trigonal Mg3Y3Cu2Ga in #157, neutral Ga-on-Y antisite (Ga_Y), 27-atom supercell, referenced to the pure elements
functional: DFT (LDA)
remark: doubtful: it includes the strain energy of another functional's geometry
ΔEf: 1.2 eV

monoclinic Hf2Zr4TiN7 in #8, neutral N vacancy (V_N) (site 4 of 7), 42-atom supercell, referenced to the pure elements
functional: DFT-r2SCAN
ΔEf: 3.2 eV